1. Si6Ta2Ti (C222): DFT-PBEsol formation energy -0.62 eV/atom
2. Co2FePt3 (C2/m): PET-OMat-S (machine-learned potential) formation energy -0.15 eV/atom